Calculated properties

crystal & space group & system & functional & remark & result \\
\hline
wurtzite-type GaN with yttrium substituted on 50% of the cation sites & - & zero pressure, single Ga₂₄Y₂₄N₄₈ SQS realization, uniform (no nucleation or domain walls) switching through the layered hexagonal structure & PBEsol & the same calculation in r2SCAN+rVV10 missed its lab check; real films switch at far lower fields & intrinsic coercive field from the path's steepest slope (forward) 12.8 MV/cm; intrinsic coercive field from the path's steepest slope (backward) 12.7 MV/cm \\
amorphous Al₂O₃ with 7.2 OH per 100 Å² of surface & - & reaction O-H* + HfI4 → O-HfI3* + HI, surface cell area 1.11 nm² & optB88-vdW//r2SCAN+rVV10 & r2SCAN+rVV10 missed its lab check on barriers; a higher saddle may lie on the way; a lower path may exist; one patch of a glass that a learned potential made; other bonds change too; the slab has a lower form & transition-state energy (relative to the separated reactants) -1.42 eV \\
reaction Al(CH₃)₂Cl* + TiBr₄* → Al(CH₃)₂BrCl* + TiBr₃* on the Al-terminated Al₃Ti(110) surface & - & - & harmonic transition-state theory on r2SCAN+rVV10//rev-vdW-DF2 & the same calculation in rev-vdW-DF2 missed its lab check on barriers; an adsorbate has partly split; may include the slab's own magnetism; the program warned about an electronic state; only an estimate, as no saddle converged & log10 of the forward rate constant in s⁻¹ (200 °C, per site at unit coverages) 6.2; log10 of the forward rate constant in s⁻¹ (300 °C, per site at unit coverages) 7.5; log10 of the forward rate constant in s⁻¹ (400 °C, per site at unit coverages) 8.4 \\
zinc-blende CdS & - & interstitial sodium atom & r²SCAN & - & Bader charge of the Na atom (defect charge +1) 0.82 e \\
SiMe2(NMe2)2 adsorbed on amorphous SiO2 with 4.1 OH per nm² & - & undissociated, 0.69 molecules/nm² & rev-vdW-DF2//r2SCAN+rVV10 & the same calculation in r2SCAN+rVV10 missed its lab check; one small patch, and a learned potential made the glass; the surface is metastable, as it has a lower form & adsorption energy (negative if bound) -1.23 eV \\
H/Si(001)-(2×1), H-covered everywhere but the reaction site & - & reaction Cl* + H* → HCl(g) (recombinative desorption) with one atom from each of two neighbouring top atoms that aren't dimerised (SiH-Cl and SiH-H), 2.36 nm² supercell & HSE06-D3(BJ)//r2SCAN+rVV10 & r2SCAN+rVV10 missed its lab check on barriers; a lower path may exist & activation barrier 2.18 eV; reverse barrier (from the adsorbed products) 1.42 eV \\
Mo(111): cyclo[CH₂CH₂CH₂CH₂CH₂]* → cyclo[CH₂CH₂CH₂CH₂CH]* + H* & - & - & RPBE//rev-vdW-DF2 & - & energy of the transition state relative to the gas-phase reactant 0.86 eV \\
ferroelectric orthorhombic HfO₂ & - & interstitial hydrogen atom, global-minimum configuration found for each charge state & HSE06 & not checked against measurements & lowest principal value of the elastic dipole (positive if it expands the crystal) (charge -1, Fermi level at the valence band top) -1.1 eV; middle principal value of the elastic dipole (positive if it expands the crystal) (charge -1, Fermi level at the valence band top) 6.5 eV; highest principal value of the elastic dipole (positive if it expands the crystal) (charge -1, Fermi level at the valence band top) 8.7 eV \\
surface reaction SiF₃N(CH₃)₂_ads → N(CH₃)₂_ads + SiF₃_ads on NbSi₂(10-12), Si termination & - & - & RPBE//rev-vdW-DF2 & DFT didn't follow the whole path; the reactant is unbound in this method, so this means little & activation barrier from the adsorbed reactant 0.83 eV \\
CH₃NCH₂ adspecies on the Si termination of tetragonal MoSi₂(112) & - & - & rev-vdW-DF2 & this method missed its lab check & adsorption energy (negative if bound) -1.63 eV; formation energy (against CH4(g), NH3(g) and H2(g)) 1.47 eV \\
the gas-phase protolysis SiCl4 + CH3OH → SiCl3OCH3 + HCl & - & - & ωB97X-D3(BJ) & - & reaction entropy at 298 K and 1 bar 0.6 J/(mol K); zero-point contribution to the reaction enthalpy -8.6 kJ/mol \\
clean RuAl(110) slab & - & surface Al atom (bonded to 6 Ru and 3 Al, and to 2 C and Co of the adsorbate; 0.2 Å below the adsorbate-free surface's top heavy atom) beside intact adsorbed dicobalt hexacarbonyl tert-butylacetylene, surface coverage 1.00 nm⁻² & r2SCAN+rVV10 & at best metastable, as a reacted form is lower & shortest bond length Al-Ru 2.45 Å; longest bond length Al-Ru 2.63 Å; shortest bond length Al-Al 2.87 Å; longest bond length Al-Al 2.92 Å; shortest bond length Al-C (to the adsorbate) 2.24 Å; longest bond length Al-C (to the adsorbate) 2.27 Å \\
gaseous tris(N,N'-diisopropylformamidinato)indium (In(iPr-fmd)3) & - & In atom (bonded to 6 N), isolated-molecule calculation & PBEsol ΔSCF on r2SCAN+rVV10 geometries & its lab check passed, but lacked some of these elements; its calibration, in a metal, may not carry over & core-level In 3d5/2 binding energy (from the vacuum level, calibrated to one measured line) 449.13 eV \\
NH₂/NH-terminated a-Si₃N₄ (4.3 NH₂ nm⁻², 4.3 NH nm⁻²) & - & intact adsorbed AlMe2Cl, surface coverage 0.86 nm⁻² & r2SCAN on r2SCAN+rVV10 geometries & one small patch, and a learned potential made the glass; the surface is metastable, as it has a lower form & shift of the vacuum level by the adsorbate (relative to the adsorbate-free surface) 1.11 eV \\
cubic GaP & - & interstitial ruthenium atom & DD-RSH-CAM & a lower state may be missing; this method missed its lab check on levels & emission width at 300 K (electron capture at charge +1) 0.26 eV \\
pseudomorphic Mo/Au(111) & - & 3-monolayer film & r2SCAN+rVV10 & - & work function 4.54 eV; shortest distance from the first layer to substrate Au 2.82 Å; Bader charge per atom of the first layer 0.30 e; magnitude of the top layer's Hirshfeld spin moment per atom 0.00 μB; top layer's d-band centre relative to the Fermi level -0.14 eV \\
amorphous InGaZnO₄ (a-InGaZnO₄) & - & O atom (bonded to 1 In, 1 Ga and 2 Zn; 2.69 Å from the defect) at an O vacancy holding one H (charge -1; as H on metal; the missing O was bonded to 1 In and 2 Ga; nearest metals Ga at 1.5 Å, Zn at 1.6 Å, Zn at 2.3 Å, Ga at 2.5 Å and Ga at 3.0 Å) & r²SCAN & such values missed their lab check; a learned potential made the glass; metals trap two of the electrons, and in HSE06 such forms are almost never as stable as charge +1 & quadrupole coupling C_Q of ¹⁷O -2.34 MHz; field-gradient asymmetry η 0.36 \\
gas-phase reaction ZnCl(NEtMe) → Zn(NEtMe) + Cl & - & - & PBE0-D3(BJ) & - & bond dissociation enthalpy at 298 K 443.2 kJ/mol; reaction entropy at 298 K and 1 bar 134 J/(mol K) \\
RuSi & Pm-3m, #221 & free-standing 0.62 nm thick (110) film, 3 monolayers & PBEsol + non-self-consistent spin-orbit coupling on rescaled r2SCAN geometries & - & density of states at the Fermi level 0.503 states/(eV atom) \\
MoRhP & Pnma & r2SCAN structure, axes b < a < c & LAK + Boltzmann transport with a constant mean free path & the same calculation in r2SCAN missed its lab check; the mean Hall coefficient's sign depends on the scattering that is assumed; so anisotropic that a polycrystal's value can lie far from the mean & ordinary weak-field Hall coefficient at 295 K (negative if electron-like) (field along a) 6.65 ×10⁻¹⁰ m³/C; ordinary weak-field Hall coefficient at 295 K (negative if electron-like) (field along b) -19.9 ×10⁻¹⁰ m³/C; ordinary weak-field Hall coefficient at 295 K (negative if electron-like) (field along c) -5.37 ×10⁻¹⁰ m³/C; ordinary weak-field Hall coefficient at 295 K (negative if electron-like) (averaged over directions) -6.20 ×10⁻¹⁰ m³/C \\
alpha-SnO & - & interstitial arsenic atom & r2SCAN+rVV10 & - & Bader charge of the As atom (defect charge 0) -0.77 e; Bader charge of the As atom (defect charge -1) -0.95 e \\
gas-phase reaction Te(iPr)2 + H2O → Te(iPr)(OH) + C3H8 & - & - & ωB97M(2)//PBE0-D3(BJ) & not checked against measurements; the barrier from the reactants' complex may be much higher & activation enthalpy at 298 K (one step, from separated reactants) 249.3 kJ/mol \\
gas-phase reaction Zr(NHtBu)(NMe2)3 → Zr(NH2)(NMe2)3 + Me2C=CH2 & - & - & PBE0-D3(BJ) & - & magnitude of the transition state's imaginary frequency 1001 cm-1; C-H distance in the transition state (breaking bond) 1.699 Å; N-C distance in the transition state (breaking bond) 1.549 Å; N-H distance in the transition state (forming bond) 1.142 Å \\
rock-salt-structured MgO with Mg-site Be substitution (2 in 16 f.u.) & - & one quasi-random cell, (111) film clamped to the lattice of TiN, space group P1, pseudocubic axes a ≤ b ≤ c, single domain at 0 K and fixed strain & LDA & the same calculation in r2SCAN+rVV10 missed its lab check; r2SCAN+rVV10 misses the rise in permittivity seen in real (Be,Mg)O films & mean static permittivity 10.0; static permittivity normal to the film 9.76; static permittivity along a 9.72; static permittivity along b 9.76; static permittivity along c 10.5 \\
aqueous species Pb(C₂H₄O₇P₂)(H₂O)²⁻ & - & distorted pyramidal, with the ion at the apex, singlet, ligand bound by 3 phosphoryl O, protonated at alcohol O; ligand, in any protonation state: 1-hydroxyethane-1,1-diphosphonate & ωB97M-V/SMD//B3LYP-D4 with no outer waters & - & intrinsic atomic orbital charge on Pb 1.25 e; intrinsic atomic orbital charge on the 1-hydroxyethane-1,1-diphosphonate ligand -3.26 e; intrinsic atomic orbital charge on the water ligand 0.00 e; intrinsic atomic orbital charge on the most positive H 0.407 e \\
perovskite-type SrTiO₃ in which barium replaces 7 of the strontium atoms in 8 formula units & - & one special quasirandom structure, stress-free geometry, space group R3m, pseudocubic a ≤ b ≤ c, mechanically clamped single domain at 0 K & LDA & the same calculation in r2SCAN+rVV10 missed its lab check; the cell is polar, so this may be a frozen ferroelectric's response; omits the quantum motion that keeps real SrTiO3 non-polar & mean static permittivity 112; static permittivity along a 112; static permittivity along b 112; static permittivity along c 112 \\
Pt & Fm-3m, #225 & B trapped at a vacancy, B coordinated by 5 Pt & RPBE on rescaled r2SCAN geometries & not checked against measurements; run without spin, though r2SCAN would give the crystal moments & binding energy of interstitial B to the vacancy (positive if they attract, without zero-point energy) 0.13 eV; binding energy of interstitial B to the vacancy (positive if they attract, with zero-point energy from r2SCAN) 0.14 eV \\
Ar + Se system (two neutral atoms in free space) & - & μ < 0 if Se is δ−, lowest-energy electronic solution found & scalar-relativistic r2SCAN & - & dipole moment (3 Å apart) -0.50 D; dipole moment (3.25 Å apart) -0.30 D \\
rock-salt ZrN & Fm-3m, #225 & Fᵢ migration, path: the lowest for long-range travel & PBEsol & not checked against measurements & migration barrier at a hydrostatic volume change of -1.5% 1.961 eV; migration barrier at a hydrostatic volume change of +1.5% 1.761 eV; migration barrier at -2% biaxial strain in the (001) plane in the most favourable orientation 1.674 eV; migration barrier at +2% biaxial strain in the (001) plane in the most favourable orientation 1.190 eV; migration barrier at -1% strain under uniaxial stress along [100] in the most favourable orientation 1.663 eV; migration barrier at +1% strain under uniaxial stress along [100] in the most favourable orientation 1.680 eV \\
adlayer of EtCp on Ni/Si-terminated NiSi(010) (axes b < a < c) & - & supercell area of 1.73 nm² & optB88-vdW//rev-vdW-DF2 & not checked against measurements & mean formation energy per adsorbate (4.6 per nm², against CH4(g) and H2(g)) 6.57 eV \\
clean Ag(111) & - & ordered monolayer of the phosphonic acid C12H27O3P (R-PO(OH)2 → RPO3H* + ½ H2, R = dodecyl), packing density 4.63 molecules/nm², 1 per supercell & rev-vdW-DF2 & this kind of calculation missed its lab check & monolayer thickness (from the uncoated surface's top atom to the molecules', not counting H) 15.4 Å \\
gas-phase reaction Ga(guan) → Ga + guan & - & guan: N,N'-diisopropyl-2-dimethylamidoguanidinato & a collision-limit estimate on CCSD(T)//PBE0-D3(BJ) & not checked against measurements; the program warned about an electronic state & log10 of an upper bound on the high-pressure rate constant in s⁻¹ (200 °C) -25.3; log10 of an upper bound on the high-pressure rate constant in s⁻¹ (300 °C) -17.9; log10 of an upper bound on the high-pressure rate constant in s⁻¹ (400 °C) -12.7 \\